formula  space group  theory  result
K5EuTaP4  Cc  r2SCAN+rVV10  Eu atomic magnetic moment μ(Eu) 6.84 μ_B
C9H9CuNO2S  P-1  r2SCAN+rVV10  effective hole mass 20° away from the [11−1] direction 9.8 mₑ; effective hole mass 21° away from the [1−10] direction 30 mₑ
Ba2MgPt3Ge4  P-4m2  r2SCAN  mean Ba Bader volume 24.3 Å³; mean Mg Bader volume 6.8 Å³; mean Pt Bader volume 25.6 Å³; mean Ge Bader volume 20.7 Å³
CaGe3Se4  Pm  r2SCAN+rVV10 shifted to the HSE06 gap  theoretical excess of the optical onset over the energy gap 0.14 eV; optical absorption edge at 10 μm⁻¹ (direct transitions only) 1.53 eV; direct-transition absorption coefficient α(589 nm) 27 per μm; ideal solar conversion efficiency of a 0.5 micron thick PV cell without phonon-assisted absorption 27.3 %
La2YCu2Ga2  R-3m  r2SCAN  ρλ along the worst axis 19.6 ×10⁻¹⁶ Ω m²
VRhPt2  Ama2  r2SCAN  ΔH_f -0.5 eV per atom
MoOCl2  Cm  HSE06  theoretical bandgap energy 0.0 eV
CsLa(CO3)2  C2/c  r2SCAN  B/G ratio 2.51; longitudinal sound velocity 4.37 km s⁻¹; shear-wave speed c_s 2.23 km s⁻¹; average speed of sound 2.50 km s⁻¹; characteristic Debye temperature Θ 296 K; minimum lattice thermal conductivity 0.78 W m-1 K-1